First-principles data

La4Ni3C5 [C2/m] / DFT (r2SCAN) / ħω_p (intraband, unscreened): 2.06 eV / minimum Drude plasma frequency over polarization directions: 1.35 eV / lowest plasmon energy ħω_pl: 12.19 eV / solar absorptance of an opaque sample: 50 % / visible transmittance T_vis at a film thickness of 10 nm: 37 % / hyperbolic spectral bandwidth Δ(ħω): 0.00 eV
Pd3Ag [Pmm2] / DFT (r2SCAN) / ratio of absorption cross-section to particle volume for a small sphere suspended in water at wavelengths of 400 to 700 nm: 19 μm²/μm³ / ratio of absorption cross-section to particle volume for a small sphere suspended in water at wavelengths of 700 to 1350 nm: 4.5 μm²/μm³
Cs2WO4 [Pnma] / hybrid DFT (HSE06) / theoretical Eg: 6.4 eV
Na2S [Pnma] / DFT (r2SCAN) / avg. Bader charge (Na): 0.83 e / avg. Bader charge (S): -1.66 e
YBiOSe2 [P4/nmm] / r2SCAN+rVV10 / shear modulus: 25.5 GPa / Young's modulus E: 67.9 GPa / Poisson's coefficient ν: 0.33 / density ρ: 6.71 g/cm³ / bulk modulus under hydrostatic loading: 62.7 GPa / universal elastic anisotropy index: 5.7
BaSrMnCu2As2O2 [I4mm] / DFT (r2SCAN) / Mn local moment: 3.64 μB / Cu local moment: -0.06 μB / O local moment: 0.04 μB
SrNiIO6 [C2] / DFT (r2SCAN) / zz component of the Sr electric-field-gradient tensor in its principal axis system: -6.69 ×10²¹ V/m² / η of the EFG at Sr: 0.11 / Sr quadrupolar coupling magnitude: 49.3 MHz / highest-frequency Sr NQR line: 8.21 MHz / zz component of the Ni electric-field-gradient tensor in its principal axis system: -8.60 ×10²¹ V/m² / η of the EFG at Ni: 0.12
Fe2RhPt6 [C2/m] / DFT (r2SCAN) / Fe 3d electron count per atom (filled states): 6.4 / iron 3d band centre (filled states only, Fermi level at zero): -3.71 eV / Rh 4d electron count per atom (filled states): 8.2 / rhodium 4d band centre (filled states only, Fermi level at zero): -2.40 eV / Pt 5d electron count per atom (filled states): 9.0 / platinum 5d band centre (filled states only, Fermi level at zero): -3.52 eV